Q: What does r2SCAN+rVV10 give for K2NbBr6 (P21/c)?
A: The μ0M is 0.041 T.

Task: estimate the r2SCAN result for triclinic yttrium gold sulfide (Y3AuS6) (P-1).
Answer: ∂Eg/∂p 30.1 meV/GPa, theoretical bandgap volume deformation potential αV -2.08 eV, theoretical rate of change of the minimum vertical gap with the natural logarithm of volume -0.58 eV and bulk modulus of elasticity 69.3 GPa

Task: estimate the r2SCAN+U result for LiFe(SO4)(OH) (P21/c).
Answer: incompressibility 56 GPa

Task: estimate the r2SCAN result for Mg2AlSbO6 (R3).
Answer: EFG tensor eigenvalue Vzz for Al 0.33 ×10²¹ V/m², aluminum electric field gradient (EFG) asymmetry parameter 0.00, abs(CQ) for Al 1.15 MHz, highest NQR transition frequency for Al 0.346 MHz, EFG tensor eigenvalue Vzz for Sb 0.57 ×10²¹ V/m² and antimony electric field gradient (EFG) asymmetry parameter 0.00

Task: estimate the r2SCAN result for cubic La-Ir-In compound La12Ir6In (Im-3).
Answer: volume per atom 30 Å³ per atom

Task: estimate the r2SCAN result for hexagonal titanium copper zinc carbide (Ti4CuZnC2) (P-6m2).
Answer: unscreened plasma frequency 3.39 eV, root-mean-square Fermi velocity 3.21 ×10⁵ m/s, resistivity–mean free path product (ρλ) 15.6 ×10⁻¹⁶ Ω m², minimum plasma frequency 1.63 eV, maximum plasma energy ħω_p 3.98 eV and ρλ product along the best axis 11.4 ×10⁻¹⁶ Ω m²

Task: estimate the r2SCAN+rVV10 result for monoclinic La6BiSb2Se3 (C2/m).
Answer: shortest La–Se bond length 3.09 angstrom, shortest La–Sb bond length 3.20 angstrom and shortest La–Bi bond length 3.23 angstrom

Task: estimate the r2SCAN result for triclinic SrMoO3(SeO3) (P-1).
Answer: formation energy per atom -2.1 eV per atom

Q: What does r2SCAN give for orthorhombic Ti-Pt-Ga compound Ti6PtGa5 (Immm)?
A: The formation energy per atom is -0.6 eV per atom.

Task: estimate the r2SCAN result for PrPdPb (P-62m).
Answer: Fermi-level density of states g(EF) in the presence of SOC 0.37 per eV per atom

Task: estimate the r2SCAN result for cubic Ca-Mg-Ag compound Ca12MgAg6 (Im-3).
Answer: formation energy per atom -0.2 eV per atom

Q: What does r2SCAN shifted to the HSE06 gap give for orthorhombic LiBi3O4Br2 (Amm2)?
A: The E_onset (direct absorption, α = 1/μm) is 4.13 eV, the theoretical blueshift of the absorption onset from the bandgap is 0.79 eV, the E_onset (direct absorption, α = 10/μm) is 4.34 eV, the α_direct at λ = 589 nm is 0.00 per μm and the limiting efficiency of a 0.5-micrometre-thick solar cell based on the direct absorption spectrum is 0.0 %.